Simulation summary

Pd9AgAu2 (space group P-3m1) by WC (remark: doubtful: it includes the strain energy of another functional's geometry) => Pd<sub>3</sub>Ag–Pd<sub>3</sub>Au mixing energy (Pm-3m endmembers as reference) -2.777 meV atom⁻¹